HfTiNbN3 [Imm2], (010) surface, 4.4 Å film | GGA-PBE (remark: doubtful) | electronic density of states near the Fermi level (within about 0.2 eV): 0.484 states/eV per atom
VSi2 [Fddd], (001) surface, 10.4 Å film | GGA-PBEsol (remark: doubtful: it includes the strain energy of another functional's geometry) | γ$_{surf}$: 2.25 J/m^2
SnSi$_{3}$Ge$_{4}$ [Fmm2, no. 42] | r2SCAN meta-GGA | mean separation ⟨d⟩ between silicon and its 4 closest neighbors: 2.426 angstrom
WMoSTe2Se [Pmn21] | PBE+D3(BJ) | mean separation ⟨d⟩ between tellurium and its 3 closest neighbors: 2.726 angstrom
Si$_{2}$GeSn(11$\bar{2}$0) slab [R3m, no. 160], 4.1 Å film, hydrogen-capped | GGA-PBEsol | electron affinity: 2.97 eV
Pd$_{2}$SrGe$_{2}$ [I4/mmm, no. 139], $\mathrm{Ga_{Ge}}$, 1 in 10 | r2SCAN meta-GGA | unit-cell parameter a: 4.391 angstrom | lattice parameter c: 10.35 angstrom | average of the 5 shortest interatomic distances from the doping site: 2.577 angstrom | atomic volume change ΔΩ/Ω$_{0}$: 0.152 %
Fe$_{6}$ZrSiGe$_{5}$ [P$\bar{6}$m2, no. 187] | MACE-MPA-0 (machine-learned potential) | B$_{0}$: 149 GPa
Ru2Pt [Immm], (001) surface, 4.1 Å film | PET-MAD-S 1.6 (machine-learned potential) | γ$_{surf}$: 3.07 J/m^2
KHS [P21/m], (010) surface, 12.2 Å film | GGA-PBEsol | γ$_{surf}$: 0.23 J/m^2
SnO$_{2}$(100) slab [P4$_{2}$/nmc, no. 137], 10.8 Å film | DFT-LDA | electron affinity: 6.77 eV [observed: SnO2 (P42/mnm): electron affinity 4.3 eV]
SnGeSe$_{2}$ [Pmc2$_{1}$, no. 26] | rev-vdW-DF2 | atomic volume: 25.5 Å3/atom
ZrSn2GeO8 [I-4] | GGA-PBE (remark: doubtful: the cell and its end members may not have kept one structure) | enthalpy of mixing ΔH$_{mix}$ from the I$\bar{4}$2m end members Zr$_{3}$GeO$_{8}$ and Sn$_{3}$GeO$_{8}$: 6.181 meV/atom